First-principles data

crystal	space group	system	functional	ionization potential [eV]
CaBe2P2	P-3m1	(11-20) surface, 9.3 Å film	DFT-LDA	4.25
Pb₂SnSe₃	Cmmm	(010) facet, slab thickness = 9.1 Å	DFT (PBEsol)	4.06
SnGeSe₂	-	sheet	DFT (PBEsol)	4.29
NaReF₆	Fm3̄m	(001) facet, slab thickness = 4.2 Å	HSE06 hybrid DFT	7.37